Relaxed structures from a DFT study of Al on Si's site near the interface of SiO2 on the polar faces of Al0.25Ga0.75N

They can include metastable forms and reference structures, such as a clean host or a free molecule. Learned potentials proposed many of the starting structures, and made any amorphous part.

A periodic cell (Al21Ga59H6N75O73Si32, charge -1), relaxed in r2SCAN:
266
Lattice="11.4786 0 0 -0.4415 11.4701 0 0.8757 -0.6175 24.9292" pbc="T T T"
N 8.502 7.174 0.505
N 2.312 8.842 0.451
N 4.635 11.067 0.594
N 9.415 4.159 0.69
N 3.305 5.72 0.73
N 0.17 6.45 0.71
N 5.43 7.936 0.697
N 1.047 3.399 0.85
N 6.252 4.896 0.752
N 10.767 9.569 0.848
N 1.895 0.425 0.864
N 10.387 1.135 0.931
N 7.239 1.908 0.871
N 7.798 10.33 0.856
N 4.148 2.699 0.952
Ga 10.304 7.717 1.242
Ga 4.105 9.305 1.228
Ga 3.758 0.853 1.317
Ga 11.167 4.704 1.346
Ga 8.042 5.406 1.268
Ga 1.931 7.038 1.276
Ga 7.231 8.519 1.319
Al 1.067 10.073 1.282
Ga 6.806 0.09 1.359
Ga 9.028 2.395 1.413
Ga 2.8 3.976 1.433
Al 5.032 6.177 1.386
Al 9.501 10.859 1.446
Al 0.607 1.662 1.461
Ga 5.923 3.174 1.507
N 10.294 7.732 3.218
N 4.127 9.236 3.226
N 1.122 9.995 3.199
N 6.796 0.099 3.307
N 3.747 0.865 3.287
N 0.646 1.656 3.323
N 11.19 4.7 3.289
N 8.055 5.459 3.252
N 5.027 6.228 3.284
N 1.992 7.024 3.259
N 7.179 8.494 3.266
N 9.466 10.805 3.316
N 8.995 2.415 3.354
N 5.93 3.216 3.416
N 2.828 4.007 3.363
Ga 1.97 0.339 3.885
Ga 10.346 1.134 3.94
Ga 9.414 4.22 3.936
Al 6.339 4.987 3.933
Al 3.283 5.759 3.915
Ga 0.183 6.493 3.884
Ga 8.537 7.234 3.907
Al 5.444 7.998 3.877
Al 2.403 8.773 3.889
Ga 10.805 9.512 3.873
Ga 7.683 10.284 3.928
Ga 4.595 11.032 3.927
Ga 7.231 1.884 3.977
Ga 4.142 2.664 3.954
Ga 1.051 3.446 3.956
N 1.965 0.355 5.825
N 6.351 4.989 5.824
N 3.26 5.77 5.812
N 5.442 8.041 5.785
N 2.432 8.754 5.809
N 10.805 9.526 5.817
N 10.346 1.127 5.869
N 7.219 1.854 5.908
N 4.14 2.665 5.887
N 1.021 3.461 5.883
N 9.47 4.23 5.879
N 0.212 6.467 5.851
N 8.553 7.262 5.857
N 7.652 10.323 5.881
N 4.627 11.022 5.887
Al 1.955 6.998 6.427
Al 6.794 0.102 6.495
Ga 3.727 0.855 6.488
Ga 0.644 1.638 6.483
Ga 9.01 2.412 6.47
Ga 5.923 3.202 6.5
Ga 2.809 3.975 6.47
Al 11.212 4.716 6.467
Ga 8.107 5.48 6.53
Ga 5.035 6.263 6.52
Ga 10.335 7.76 6.48
Ga 7.202 8.52 6.513
Al 4.169 9.269 6.464
Ga 1.087 10.045 6.47
Ga 9.463 10.793 6.463
N 11.217 4.694 8.347
N 1.963 6.973 8.315
N 6.799 0.125 8.384
N 3.709 0.903 8.432
N 0.683 1.597 8.418
N 9.013 2.404 8.385
N 5.897 3.244 8.447
N 2.845 3.936 8.4
N 10.319 7.791 8.425
N 4.214 9.248 8.37
N 1.108 10.111 8.425
N 9.48 10.782 8.394
N 8.069 5.463 8.477
N 5.09 6.265 8.509
N 7.167 8.497 8.473
Ga 2.417 8.766 8.94
Ga 10.346 1.118 8.99
Ga 7.241 1.929 9.036
Al 4.149 2.689 8.958
Ga 1.063 3.412 9.048
Ga 9.453 4.187 9.033
Ga 0.168 6.487 8.973
Ga 7.698 10.3 9.014
Ga 4.596 11.059 9.042
Al 1.995 0.388 9.061
Al 6.352 4.968 9.146
Ga 3.3 5.706 9.056
Ga 8.553 7.261 9.123
Ga 10.827 9.56 9.108
Al 5.451 8.028 9.178
N 4.123 2.736 10.79
N 10.339 1.139 10.89
N 9.472 4.128 10.94
N 0.207 6.511 10.895
N 2.408 8.684 10.851
N 7.741 10.309 10.924
N 2.026 0.429 10.981
N 7.293 1.941 10.98
N 1.024 3.338 10.985
N 3.24 5.73 11.034
N 4.584 11.047 11.012
N 6.356 4.945 11.092
N 8.579 7.265 11.061
N 10.888 9.607 11.098
N 5.379 8.099 11.165
Al 1.929 6.975 11.268
Ga 6.836 0.132 11.521
Ga 3.839 1.005 11.55
Ga 11.234 4.697 11.542
Al 0.597 1.566 11.561
Al 9.059 2.391 11.566
Ga 5.85 3.098 11.596
Ga 1.263 10.09 11.635
Ga 9.481 10.847 11.565
Ga 2.788 3.9 11.664
Ga 8.192 5.427 11.671
Ga 7.252 8.563 11.699
Al 3.958 9.378 11.704
Ga 5.016 6.227 11.822
Ga 10.38 7.773 11.759
O 5.08 1.97 13.041
O 2.668 9.958 12.99
O 11.776 1.023 13.194
H 2.803 3.76 13.18
O 7.05 0.017 13.285
O 9.359 2.171 13.257
O 11.4 5.154 13.287
H 10.571 7.874 13.275
O 8.706 5.264 13.39
O 7.588 8.961 13.456
O 5.06 5.894 13.62
O 9.169 11.064 13.707
Si 10.35 1.119 13.957
Si 7.569 10.457 14.039
Si 10.091 5.257 14.21
O 3.301 7.632 14.327
Si 5.221 2.265 14.657
Al 2.996 9.31 14.662
O 6.398 3.414 14.753
O 4.537 10.053 14.835
Si 4.123 6.355 14.867
O 3.745 2.709 15.163
O 2.99 5.22 15.213
O 10.085 6.578 15.188
O 10.16 4.03 15.257
O 10.632 1.474 15.507
O 5.659 1.037 15.59
O 7.028 10.552 15.563
O 1.153 3.235 15.692
Si 2.692 3.752 15.812
Si 5.437 10.913 15.816
O 7.745 5.605 15.891
O 1.866 9.485 15.946
Si 11.068 2.967 16.032
Si 7.11 4.09 16.052
O 4.997 6.61 16.278
Si 8.934 6.687 16.301
O 8.606 8.275 16.563
O 8.117 3.03 16.75
O 10.87 9.686 16.72
O 5.892 4.299 17.109
Si 0.929 9.389 17.22
O 4.978 10.567 17.334
O 2.948 3.805 17.389
Si 9.428 9.408 17.405
O 10.605 3.064 17.598
Si 5.547 5.803 17.608
O 8.554 10.749 17.7
O 9.447 6.186 17.758
O 0.974 7.927 17.992
Si 9.043 2.981 18.088
O 1.378 10.524 18.328
O 6.882 6.301 18.46
Si 3.116 4.626 18.744
O 4.359 5.67 18.693
Si 5.358 -0.451 18.877
O 8.848 1.611 18.905
Si 8.384 5.797 18.92
O 9.823 8.928 18.911
Si 8.431 0.063 19.02
O 1.807 5.538 19.023
O 4.437 0.883 19.062
O 8.541 4.184 19.075
O 6.858 -0.029 19.256
Si 1.339 7.06 19.319
Si 1.658 -0.365 19.833
O 3.401 3.439 19.798
O 4.411 9.738 19.768
O 2.085 1.189 20.018
Si 3.579 1.855 20.057
O 2.561 7.823 20.058
Si 9.92 9.859 20.244
O 8.85 6.509 20.296
O 11.541 6.86 20.323
O 8.634 10.819 20.332
O 11.168 10.877 20.291
Si 3.253 9.121 20.726
O 2.145 10.29 20.88
Si 10.14 7.123 21.068
O 10.003 8.713 21.365
O 4.384 1.886 21.46
O 5.795 -0.272 22.093
O 3.66 8.665 22.246
Si 5.266 1.157 22.575
O 10.079 6.445 22.573
O 5.352 4.171 23.249
O 6.16 8.636 23.168
O 11.49 4.283 23.289
O 1.565 7.322 23.252
O 6.467 1.931 23.355
O 10.215 1.916 23.387
O 8.789 4.096 23.389
O 2.761 4.705 23.354
O 7.399 6.246 23.414
O 1.558 0.881 23.496
O 4.691 6.605 23.545
Ga 6.03 10.374 23.535
O 8.217 -0.563 23.578
O 8.731 8.324 23.602
Si 2.716 8.386 23.552
O 10.35 10.344 23.623
O 4.138 0.677 23.721
Ga 7.028 3.71 23.731
Ga 1.199 5.581 23.683
Si 8.955 6.737 23.698
O 2.022 9.868 23.686
Si 10.221 3.462 23.802
Ga 11.294 0.589 23.879
Si 4.213 5.074 23.859
Si 6.157 7.237 23.85
Si 2.734 -0.045 24.031
Si 8.877 9.856 24.012
H 8.077 1.261 24.774
H 1.952 2.773 24.754
H 11.587 9.042 24.756
H 5.111 2.122 24.867

A periodic cell (Al21Ga59H6N75O73Si32, charge +1), relaxed in HSE06:
266
Lattice="11.4786 0 0 -0.4415 11.4701 0 0.8757 -0.6175 24.9292" pbc="T T T"
N 8.511 7.188 0.538
N 2.337 8.848 0.457
N 4.65 11.082 0.605
N 9.43 4.172 0.701
N 3.318 5.731 0.739
N 0.185 6.464 0.722
N 5.443 7.949 0.713
N 6.26 4.907 0.751
N 1.927 0.442 0.864
N 10.402 1.145 0.941
N 7.251 1.923 0.876
N 4.161 2.706 0.942
N 1.062 3.414 0.859
N 10.79 9.581 0.858
N 7.812 10.344 0.888
Ga 10.323 7.731 1.248
Ga 4.119 9.318 1.227
Ga 3.78 0.866 1.328
Ga 11.181 4.718 1.346
Ga 8.049 5.412 1.263
Ga 1.948 7.052 1.274
Ga 7.239 8.531 1.329
Al 1.093 10.086 1.27
Ga 6.818 0.107 1.362
Ga 9.043 2.408 1.407
Ga 2.818 3.988 1.43
Al 5.044 6.187 1.387
Al 0.626 1.673 1.452
Ga 5.931 3.189 1.497
Al 9.522 10.872 1.452
N 10.312 7.749 3.23
N 4.14 9.256 3.236
N 1.141 10.013 3.202
N 6.805 0.118 3.315
N 3.763 0.885 3.299
N 0.664 1.674 3.322
N 11.205 4.724 3.296
N 8.067 5.475 3.252
N 5.037 6.246 3.292
N 2.006 7.045 3.268
N 7.19 8.51 3.279
N 9.483 10.82 3.326
N 9.009 2.435 3.355
N 5.939 3.234 3.412
N 2.844 4.028 3.368
Ga 1.985 0.356 3.868
Ga 10.36 1.155 3.918
Ga 4.156 2.688 3.946
Ga 1.065 3.47 3.938
Ga 9.427 4.242 3.92
Al 6.352 5.004 3.918
Al 3.292 5.783 3.914
Ga 0.205 6.513 3.881
Ga 8.55 7.248 3.892
Al 5.453 8.017 3.873
Al 2.419 8.789 3.887
Ga 10.825 9.529 3.861
Ga 7.694 10.303 3.91
Ga 4.607 11.046 3.921
Ga 7.242 1.906 3.958
N 1.978 0.377 5.822
N 6.364 5.01 5.817
N 3.264 5.802 5.828
N 8.569 7.28 5.849
N 5.448 8.062 5.793
N 2.443 8.78 5.829
N 10.822 9.549 5.82
N 10.357 1.152 5.861
N 7.228 1.88 5.895
N 4.152 2.692 5.891
N 1.034 3.49 5.874
N 9.484 4.259 5.871
N 0.237 6.496 5.868
N 7.66 10.345 5.873
N 4.634 11.041 5.894
Ga 0.659 1.669 6.44
Ga 9.016 2.444 6.427
Ga 2.817 4.002 6.448
Al 11.224 4.744 6.447
Al 1.972 7.033 6.448
Ga 9.47 10.817 6.421
Al 6.804 0.13 6.46
Ga 3.739 0.883 6.462
Ga 5.938 3.226 6.477
Ga 8.119 5.501 6.507
Ga 5.048 6.278 6.493
Ga 10.348 7.778 6.454
Ga 7.219 8.537 6.472
Al 4.179 9.291 6.459
Ga 1.101 10.073 6.45
N 9.014 2.441 8.349
N 11.227 4.731 8.338
N 6.802 0.161 8.36
N 3.719 0.934 8.42
N 0.695 1.64 8.386
N 5.915 3.27 8.437
N 2.85 3.971 8.39
N 1.987 7.042 8.39
N 10.33 7.812 8.409
N 7.186 8.509 8.441
N 4.214 9.273 8.402
N 1.113 10.154 8.439
N 9.474 10.807 8.37
N 8.079 5.487 8.466
N 5.103 6.276 8.492
Ga 10.353 1.161 8.883
Al 4.164 2.726 8.917
Ga 7.676 10.317 8.94
Al 2.001 0.442 9.02
Ga 7.258 1.959 9.004
Ga 1.069 3.452 9.009
Ga 9.459 4.213 9.001
Ga 3.328 5.726 9.043
Ga 0.168 6.516 8.96
Ga 2.409 8.85 8.963
Ga 10.825 9.579 9.038
Ga 4.611 11.103 8.991
Al 6.366 4.991 9.129
Ga 8.569 7.273 9.093
Al 5.487 8.024 9.117
N 10.342 1.167 10.787
N 4.152 2.767 10.753
N 2.024 0.563 10.941
N 9.472 4.14 10.915
N 0.194 6.537 10.894
N 7.679 10.321 10.869
N 7.318 1.96 10.971
N 1.011 3.396 10.968
N 3.268 5.713 11.035
N 8.61 7.266 11.042
N 2.545 8.587 10.99
N 10.819 9.635 11.034
N 4.59 11.079 10.998
N 6.363 4.969 11.099
N 5.459 8.073 11.102
Al 1.916 6.878 11.276
Ga 9.404 10.881 11.325
Ga 6.841 0.172 11.515
Ga 3.856 1.056 11.481
Al 0.555 1.655 11.464
Al 9.091 2.403 11.523
Ga 11.208 4.729 11.532
Al 4.167 9.355 11.538
Ga 5.875 3.123 11.557
Ga 2.801 3.893 11.635
Ga 7.295 8.551 11.648
Ga 8.203 5.433 11.664
Ga 5.028 6.234 11.834
Ga 10.38 7.79 11.76
Ga 0.799 10.554 11.836
O 2.33 9.475 12.194
O 11.808 0.561 12.973
O 5.094 1.988 13.005
O 9.617 2.053 13.149
H 2.802 3.709 13.151
O 7.063 0.02 13.282
O 11.378 5.157 13.279
H 10.581 7.933 13.278
O 8.697 5.178 13.379
O 7.507 8.927 13.414
O 4.984 6.129 13.652
O 9.118 10.958 13.82
Si 10.428 0.894 13.9
Si 7.527 10.401 14.026
Si 10.074 5.175 14.216
O 4.253 10.329 14.541
Si 5.178 2.309 14.615
O 6.317 3.469 14.761
O 3.687 2.675 15.095
Si 4.215 6.336 15.067
O 3.513 7.761 15.071
O 10.165 3.896 15.199
O 3.032 5.206 15.176
O 10.05 6.463 15.222
O 10.877 1.352 15.36
O 6.817 10.422 15.499
O 5.67 1.112 15.585
Si 5.301 10.99 15.579
O 1.163 3.258 15.67
Al 3.347 9.328 15.653
Si 2.696 3.754 15.787
O 7.745 5.451 15.948
Si 11.105 2.861 15.968
Si 7.103 3.958 16.103
O 1.784 9.611 16.171
Si 8.906 6.54 16.346
O 5.132 6.318 16.444
O 8.148 2.85 16.635
O 8.492 8.105 16.572
O 10.756 9.484 16.621
O 4.519 10.376 16.992
O 3.008 3.781 17.343
O 5.982 4.041 17.274
Si 0.739 9.333 17.329
Si 9.334 9.258 17.349
O 10.596 2.816 17.516
O 8.47 10.611 17.528
Si 5.595 5.526 17.797
O 9.453 6.073 17.797
Si 9.032 2.772 18.003
O 0.91 7.865 18.044
O 0.995 10.501 18.433
O 6.914 6.07 18.606
Si 4.638 10.884 18.628
O 6.636 -0.247 18.752
Si 8.236 -0.121 18.811
O 8.698 1.414 18.789
Si 3.047 4.5 18.765
O 4.374 5.434 18.845
O 4.217 0.763 18.884
O 9.776 8.883 18.865
O 8.607 3.975 19.008
O 1.743 5.438 18.962
Si 8.44 5.587 18.967
Si 1.295 6.95 19.333
O 4.171 9.672 19.602
O 3.151 3.247 19.76
Si 1.403 -0.494 19.973
Si 3.459 1.692 20.023
O 2.586 7.623 20.029
O 2.001 0.989 20.197
Si 9.702 9.774 20.224
O 8.33 10.624 20.161
O 8.912 6.251 20.351
O 11.534 6.824 20.381
O 10.902 10.839 20.451
Si 3.131 8.989 20.679
O 1.888 10.001 20.861
Si 10.111 7.03 21.103
O 4.441 1.773 21.3
O 9.781 8.602 21.311
O 5.822 -0.296 22.083
O 3.644 8.628 22.182
Si 5.283 1.144 22.512
O 10.094 6.452 22.64
O 5.363 4.199 23.249
O 6.143 8.644 23.191
O 6.462 1.952 23.28
O 11.505 4.288 23.303
O 1.587 7.33 23.275
O 10.232 1.922 23.409
O 8.801 4.099 23.408
O 2.776 4.715 23.369
O 7.406 6.255 23.436
O 1.567 0.866 23.515
Si 2.753 8.379 23.543
Ga 6.051 10.385 23.542
O 8.236 -0.558 23.606
O 4.692 6.625 23.568
O 4.142 0.72 23.663
Ga 7.035 3.715 23.709
Ga 1.213 5.588 23.692
Si 8.954 6.747 23.741
O 8.714 8.329 23.655
O 2.106 9.879 23.689
O 10.359 10.332 23.652
Si 10.235 3.469 23.811
Ga 11.303 0.583 23.882
Si 4.225 5.089 23.867
Si 6.165 7.246 23.867
Si 2.769 -0.03 24.03
Si 8.888 9.859 24.049
H 8.099 1.269 24.782
H 1.966 2.788 24.765
H 11.601 9.058 24.768
H 5.109 2.113 24.855

A periodic cell (Al21Ga59H6N75O73Si32, net moment 1 μB), relaxed in HSE06:
266
Lattice="11.4786 0 0 -0.4415 11.4701 0 0.8757 -0.6175 24.9292" pbc="T T T"
N 8.501 7.173 0.509
N 2.317 8.835 0.465
N 4.637 11.064 0.61
N 9.415 4.156 0.706
N 3.305 5.714 0.741
N 0.173 6.445 0.727
N 5.43 7.933 0.713
N 6.248 4.89 0.761
N 1.903 0.419 0.882
N 10.386 1.13 0.95
N 7.238 1.904 0.888
N 1.047 3.393 0.868
N 10.77 9.564 0.863
N 7.798 10.322 0.877
N 4.148 2.69 0.96
Ga 10.306 7.712 1.246
Ga 4.105 9.301 1.233
Ga 3.762 0.847 1.332
Ga 8.038 5.404 1.265
Ga 1.934 7.034 1.282
Ga 7.231 8.511 1.324
Al 1.071 10.066 1.285
Ga 6.807 0.085 1.367
Ga 9.028 2.392 1.422
Ga 2.803 3.969 1.437
Ga 11.168 4.699 1.354
Al 5.031 6.171 1.391
Al 0.608 1.653 1.47
Ga 5.92 3.17 1.513
Al 9.503 10.854 1.457
N 10.293 7.726 3.227
N 4.127 9.232 3.236
N 1.123 9.987 3.21
N 6.795 0.092 3.318
N 3.748 0.86 3.303
N 0.648 1.648 3.335
N 11.189 4.696 3.299
N 8.054 5.455 3.256
N 5.025 6.223 3.291
N 1.991 7.019 3.27
N 7.179 8.487 3.275
N 9.466 10.796 3.33
N 8.995 2.41 3.366
N 5.928 3.211 3.425
N 2.828 4.001 3.372
Ga 1.972 0.33 3.884
Ga 10.346 1.127 3.938
Ga 9.412 4.217 3.933
Al 6.34 4.983 3.93
Al 3.282 5.754 3.915
Ga 0.183 6.489 3.883
Ga 8.536 7.228 3.907
Al 5.442 7.992 3.876
Al 2.405 8.765 3.892
Ga 10.807 9.504 3.873
Ga 7.68 10.277 3.927
Ga 4.595 11.024 3.929
Ga 7.23 1.878 3.974
Ga 4.142 2.661 3.957
Ga 1.05 3.443 3.953
N 1.966 0.345 5.832
N 6.351 4.986 5.826
N 3.258 5.763 5.816
N 5.44 8.033 5.789
N 2.431 8.748 5.821
N 10.808 9.519 5.825
N 10.345 1.117 5.876
N 7.216 1.847 5.909
N 4.139 2.658 5.896
N 1.018 3.455 5.886
N 9.468 4.226 5.881
N 0.209 6.464 5.858
N 8.556 7.259 5.863
N 7.649 10.316 5.889
N 4.625 11.016 5.893
Al 1.953 6.989 6.42
Al 6.79 0.097 6.488
Ga 3.727 0.848 6.484
Ga 0.647 1.631 6.468
Ga 9.006 2.409 6.45
Ga 5.924 3.197 6.487
Ga 2.806 3.97 6.459
Al 11.21 4.713 6.459
Ga 8.106 5.477 6.52
Ga 5.032 6.257 6.509
Ga 10.336 7.755 6.481
Ga 7.199 8.511 6.503
Al 4.171 9.263 6.456
Ga 1.088 10.04 6.465
Ga 9.462 10.782 6.453
N 11.215 4.694 8.347
N 1.961 6.967 8.319
N 6.788 0.122 8.386
N 3.709 0.895 8.437
N 0.686 1.587 8.411
N 9.007 2.4 8.369
N 5.902 3.241 8.439
N 2.838 3.932 8.394
N 10.323 7.792 8.437
N 4.209 9.244 8.372
N 1.115 10.101 8.444
N 9.477 10.764 8.396
N 8.069 5.463 8.472
N 5.081 6.257 8.505
N 7.16 8.484 8.469
Ga 10.341 1.113 8.931
Al 4.152 2.69 8.931
Ga 2.412 8.759 8.908
Ga 7.242 1.926 9.023
Ga 1.059 3.407 9.021
Ga 9.447 4.181 9.01
Ga 3.296 5.697 9.046
Ga 0.168 6.485 8.966
Ga 7.68 10.287 8.982
Ga 4.589 11.052 9.037
Al 1.999 0.383 9.06
Al 6.351 4.966 9.129
Ga 8.552 7.256 9.113
Ga 10.84 9.557 9.109
Al 5.445 8.017 9.164
N 10.331 1.121 10.831
N 4.139 2.747 10.761
N 2.588 8.495 10.823
N 9.464 4.115 10.919
N 0.194 6.516 10.899
N 7.697 10.295 10.899
N 2.031 0.495 10.976
N 7.302 1.934 10.98
N 1 3.347 10.972
N 3.243 5.687 11.035
N 4.562 11.042 11.032
N 6.36 4.945 11.077
N 8.58 7.263 11.058
N 10.886 9.627 11.123
N 5.362 8.088 11.157
Al 1.91 6.867 11.339
Ga 6.822 0.133 11.521
Ga 3.855 1.038 11.525
Al 0.558 1.595 11.484
Al 9.079 2.375 11.536
Ga 11.207 4.695 11.527
Ga 9.422 10.838 11.46
Ga 5.861 3.104 11.568
Ga 2.786 3.863 11.641
Ga 8.19 5.418 11.652
Ga 7.234 8.546 11.677
Al 3.959 9.387 11.725
Ga 5.016 6.213 11.81
Ga 10.372 7.772 11.771
Ga 0.93 10.493 12.015
O 2.448 9.847 12.918
O 11.819 0.602 13.035
O 5.057 1.956 13.003
O 9.604 2.082 13.172
H 2.771 3.675 13.158
O 7.083 0.043 13.279
O 11.404 5.144 13.268
H 10.573 7.875 13.292
O 8.719 5.197 13.36
O 7.5 8.937 13.435
O 5.064 5.882 13.604
O 9.13 10.969 13.762
Si 10.421 0.927 13.918
Si 7.509 10.417 14.045
Si 10.093 5.197 14.193
O 3.314 7.615 14.273
Si 5.197 2.251 14.621
Al 2.906 9.256 14.632
O 6.386 3.381 14.706
O 4.387 10.133 14.678
Si 4.125 6.337 14.846
O 3.73 2.709 15.12
O 10.161 3.931 15.19
O 2.978 5.214 15.166
O 10.081 6.503 15.178
O 10.808 1.377 15.404
O 6.881 10.462 15.536
O 5.615 1.02 15.552
O 1.16 3.228 15.645
Si 5.306 10.888 15.748
Si 2.689 3.753 15.782
O 7.728 5.564 15.846
O 1.813 9.421 15.922
Si 11.091 2.898 15.972
Si 7.087 4.058 16.012
O 4.975 6.582 16.265
Si 8.914 6.632 16.273
O 8.586 8.219 16.506
O 8.099 2.995 16.687
O 10.848 9.613 16.676
O 5.867 4.264 17.057
Si 0.893 9.331 17.212
O 4.788 10.515 17.239
O 2.934 3.803 17.352
Si 9.404 9.348 17.354
O 10.581 2.948 17.519
Si 5.527 5.757 17.589
O 8.544 10.701 17.604
O 9.422 6.138 17.727
Si 9.02 2.916 18.025
O 0.96 7.88 17.988
O 1.327 10.485 18.296
O 6.869 6.232 18.432
Si 3.093 4.586 18.731
O 4.346 5.617 18.676
O 8.78 1.547 18.822
Si 4.834 10.958 18.795
Si 8.38 -0.005 18.916
Si 8.372 5.732 18.891
O 9.782 8.882 18.862
O 4.405 0.844 19.031
O 8.548 4.119 19.018
O 1.784 5.492 19.016
O 6.805 -0.141 19.084
Si 1.317 7.012 19.318
O 4.347 9.703 19.726
Si 1.606 -0.418 19.808
O 3.36 3.378 19.76
O 2.062 1.124 20.007
Si 3.55 1.801 20.037
O 2.548 7.756 20.05
Si 9.861 9.819 20.19
O 8.567 10.769 20.241
O 11.108 10.836 20.244
O 8.839 6.435 20.266
O 11.514 6.837 20.314
Si 3.212 9.073 20.705
O 2.071 10.208 20.844
Si 10.103 7.089 21.047
O 9.929 8.679 21.316
O 4.362 1.846 21.434
O 5.807 -0.269 22.1
O 3.636 8.647 22.226
Si 5.252 1.151 22.566
O 10.042 6.44 22.56
O 5.361 4.205 23.245
O 6.14 8.639 23.196
O 6.435 1.945 23.348
O 11.477 4.298 23.308
O 1.569 7.315 23.278
O 10.226 1.919 23.406
O 8.784 4.091 23.414
O 2.766 4.699 23.372
O 7.388 6.251 23.428
O 1.559 0.868 23.531
Ga 6.034 10.38 23.544
O 8.22 -0.566 23.61
O 4.675 6.618 23.573
O 8.722 8.325 23.616
Si 2.724 8.374 23.557
O 4.135 0.67 23.72
Ga 7.021 3.71 23.731
Ga 1.207 5.574 23.698
Si 8.942 6.739 23.702
O 2.044 9.861 23.706
O 10.349 10.335 23.654
Si 10.22 3.463 23.817
Ga 11.293 0.582 23.894
Si 4.214 5.08 23.87
Si 6.149 7.238 23.867
Si 8.877 9.85 24.036
Si 2.741 -0.054 24.05
H 8.082 1.254 24.793
H 1.95 2.757 24.774
H 11.588 9.046 24.774
H 5.114 2.1 24.875
